DFT results

amorphous In-Zn oxide (In:Zn = 5:1), O atom (of a hydroxyl; neighbours In at 2.26 Å (which has 6 O), In at 2.32 Å (5 O), In at 2.41 Å (6 O); H at 0.990 Å; 0.99 Å from the defect) at interstitial H (charge +1; as a hydroxyl; nearest metals In at 2.6 Å, In at 2.7 Å, In at 2.9 Å, In at 3.0 Å and In at 3.2 Å)
functional: r2SCAN with a full core hole
remark: such values missed their lab check; a learned potential made the glass
O K-edge XAS onset shift vs. the same atom in the defect-free structure: 2.04 eV
O K-edge XAS spectral centroid relative to that of the same atom in the absence of the defect: 0.98 eV

EtSH adsorbed on amorphous Si3N4 with 4.3 F and 4.3 NH per nm², coverage 0.86 per nm², intact
functional: rev-vdW-DF2//r2SCAN+rVV10
remark: not checked against measurements; one small patch, and a learned potential made the glass; the surface is metastable, as it has a lower form
adsorption energy, defined as E(adsorbate/surface) − E(surface) − E(free adsorbate): -0.53 eV

bare cubic TaN(100), distorted, Mo atom (bonded to 5 Cl, and to N and 2 Ta of the surface) of intact adsorbed MoCl5, coverage 0.65 per nm²
functional: RPBE ΔSCF on r2SCAN+rVV10 geometries
remark: not checked against measurements; the thin slab distorts; the surface is metastable, as it has a lower form; may be in another magnetic state; the slab is probably too thin, so it may be 0.4 eV off; less sure for a transition metal in a compound
Mo 3d5/2 core-level shift vs. Mo bonded to 6 C in gaseous molybdenum hexacarbonyl (adsorbate-free surface work function added): -3.24 eV

tetragonal (P42/nmc) HfO2 with Sc on 6.25% of the cation sites and W on 3.12% of the cation sites, stress-free, one quasi-random Hf29Sc2WO64 cell
functional: DFT (LDA)
remark: the same calculation in r2SCAN+rVV10 missed its lab check
energy above the polar orthorhombic phase (Pca2_1): 59.5 meV per formula unit